DFT results

amorphous SiO2 with 4.1 OH per nm², Mo(CO)6 adsorbed on a full inhibitor layer of 2,2,6,6-tetramethyl-3,5-heptanedione (enol) (bound by Hthd + OH* → C11H19O2* + H2O; 1.4 per nm²), 1.45 nm² cell by ωB97M-V//r²SCAN+rVV10 (remark: not checked against measurements; one patch of a glass that a learned potential made; the reference layer relaxed to a lower form; the slab has a lower form) => molecular adsorption energy (negative if bound) -0.65 eV
pristine Ru(0001), (cyclopentadienyl)tris(dimethylamido)hafnium adsorbed on a full inhibitor layer of HCOOH (bound by HCOOH → CHO2* + ½ H2; 7.6 per nm²), less one molecule per cell,, 1.57 nm² cell by r²SCAN+rVV10 (remark: not checked against measurements) => molecular adsorption energy (negative if bound) -1.09 eV
bare W(110), bis(cyclopentadienyl)dimethylhafnium adsorbed on a full inhibitor layer of aniline (bound by aniline → C6H6N* + ½ H2; 2.0 per nm²), less one molecule per cell,, 1.48 nm² cell by r²SCAN+rVV10 (remark: not checked against measurements) => molecular adsorption energy (negative if bound) -1.86 eV
amorphous HfO2 with 6.7 OH per nm², bis(2,4-dimethylpentadienyl)ruthenium adsorbed, 1.19 nm² cell by optB88-vdW//r²SCAN+rVV10 (remark: not checked against measurements; one patch of a glass that a learned potential made) => molecular adsorption energy (negative if bound) -1.59 eV
pristine Cu(111), bis(ethylcyclopentadienyl)ruthenium adsorbed on a full inhibitor layer of iodoethane (bound by EtI → C2H5* + I*; 2.7 per nm²), 1.48 nm² cell by optB88-vdW//r²SCAN+rVV10 (remark: not checked against measurements) => molecular adsorption energy (negative if bound) -0.88 eV
amorphous TiO$_{2}$ with 4.1 OH per 100 Å² of surface, H2 adsorbed on a full inhibitor layer of acetylacetone (enol) (bound by Hacac + OH* → C5H7O2* + H2O; 2.0 per nm²), 1.46 nm² cell by rev-vdW-DF2//r²SCAN+rVV10 (remark: r2SCAN+rVV10 missed its lab check on layers' densities and losses; one patch of a glass that a learned potential made) => molecular adsorption energy (negative if bound) -0.12 eV
amorphous Si$_{3}$N$_{4}$ film surface with NH$_{2}$ and NH site densities of 4.3 and 4.3 nm⁻², respectively, tricarbonyl(trimethylenemethane)ruthenium adsorbed on a full inhibitor layer of acetic acid (bound by AcOH + NH2* → C2H3O2* + NH3; 4.3 per nm²), 1.16 nm² cell by rev-vdW-DF2//r²SCAN+rVV10 (remark: not checked against measurements; one patch of a glass that a learned potential made; the slab has a lower form) => molecular adsorption energy (negative if bound) -0.56 eV
pristine Mo(110), trimethylindium adsorbed on a full inhibitor layer of (dimethylamino)trimethylsilane (bound by SiMe3(NMe2) → SiC5H14N* + ½ H2; 2.0 per nm²), 1.54 nm² cell by rev-vdW-DF2//r²SCAN+rVV10 (remark: not checked against measurements) => molecular adsorption energy (negative if bound) -0.36 eV